First-principles data

Within rev-vdW-DF2, the band of the bend of OH bonded to Hf and Si (one mode per cell) at the reacting site after the step Hf-O-H* + TiCl4 → Hf-O-TiCl3* + HCl (earlier: HfCl4 binds at O-H and loses Cl as HCl, then H2O replaces the grafted group's Cl with OH, releasing HCl (three times)) on α-cristobalite SiO2(101) with 4.9 single silanols per nm² (1.6 nm² cell) (remark: such values missed their lab check in r2SCAN+rVV10; the product may have lower forms) is found to have a harmonic wavenumber of 1103 cm-1.
Within rev-vdW-DF2, the band of the C-H stretch of CH3 bonded to N (the 3rd highest in wavenumber of 3 such; one mode per cell) at the reacting site after the step N-H* + Hf(NMe2)4 → N-Hf(NMe2)3* + HNMe2 on amorphous Si3N4 slab bearing 4.3 NH2 and 4.3 NH per square nanometer of surface (1.2 nm² cell) (remark: such values missed their lab check in r2SCAN+rVV10; one small patch, and a learned potential made the glass; the product may have lower forms) is found to have a harmonic wavenumber of 2875 cm-1.